Computed values

DFT-PBEsol run on Mg2Zn2SeTe3 (P-4m2, no. 115) finished: Debye temperature (elastic) = 203.3 K